Simulation summary

Q: What does harmonic transition-state theory on RPBE//rev-vdW-DF2 give for the surface reaction Al(CH3CH(CH2)CH3)3* -> Al(CH3CH(CH2)CH3)2* + CH3CH(CH2)CH3* on RuAl(100) with Al termination, precovered with 3.7 Cl per nm² (lateral cell area: 1.61 nm²) (remark: may be too fast, as any rise to the separated fragments isn't counted; the reactant is unbound in this method, so this means little)?
A: The log10 of the rate constant of the forward reaction in s⁻¹ at 200 °C is 7.8, the log10 of the rate constant of the forward reaction in s⁻¹ at 300 °C is 8.8 and the log10 of the rate constant of the forward reaction in s⁻¹ at 400 °C is 9.5.